## Co₅Ni₃Ag₂ [#156]
r²SCAN+rVV10 results
average DOS within approximately ±0.4 eV of the Fermi level: 0.764 states/eV per atom
DOS spin polarization near EF: -64.37 %
largest on-site spin moment: 1.941 μB

## InGa₇N₇As [#6]
GGA-PBEsol results
average DOS within approximately ±0.4 eV of the Fermi level: 0.074 states/eV per atom

## In₅Sn₂Bi₄ [#10], neutral Bi antisite on the In site (site 2 of 3), 33-atom host supercell
r²SCAN results
average DOS within approximately ±0.4 eV of the Fermi level: 0.471 states/eV per atom

## ZnWN₂ [#186], Si-for-N substitution (6-fold site), Si doping level: 25%
rSCAN results
average DOS within approximately ±0.4 eV of the Fermi level: 0.322 states/eV per atom

## Sn₅Ge₅Si₂ [#6], Al-for-Ge substitution (next to 2 Ge and 2 Sn), substituted fraction x = 1/10
mBEEF results
average DOS within approximately ±0.4 eV of the Fermi level: 0.163 states/eV per atom

## Ga₄NPAs₂ [#25]
HISS results
remark: doubtful: the average over energy may be far from the value at the Fermi level itself, and can even change the other way
average DOS within approximately ±0.4 eV of the Fermi level: 0.005 states/eV per atom

## Nb₃Mn₈Ir [#156], neutral Nb vacancy (next to 1 Ir, 12 Mn and 3 Nb), 36-atom host supercell
r²SCAN+rVV10 results
average DOS within approximately ±0.4 eV of the Fermi level: 1.130 states/eV per atom

## IrCu₂ [#164]
DFT-LDA results
average DOS within approximately ±0.4 eV of the Fermi level: 0.674 states/eV per atom

## Zr₂NiAu₃Al₂ [#156], neutral Zr vacancy (next to 6 Al, 7 Au and 1 Ni), 32-atom host supercell
r²SCAN results
average DOS within approximately ±0.4 eV of the Fermi level: 0.433 states/eV per atom

## Ni₃In [#221], Sb-for-In substitution, substituted fraction x = 1/8
HSE results
average DOS within approximately ±0.4 eV of the Fermi level: 0.260 states/eV per atom
net magnetic moment of the simulation cell (spin only): 11.37 μB
largest on-site spin moment: 0.599 μB

## Sn₂Ge₃ [#8]
SOGGA results
average DOS within approximately ±0.4 eV of the Fermi level: 0.076 states/eV per atom

## Ti₃Pd₅ [#123], Hf-for-Pd substitution (next to 9 Pd and 5 Ti), substituted fraction x = 1/20
OFR2 results
average DOS within approximately ±0.4 eV of the Fermi level: 0.882 states/eV per atom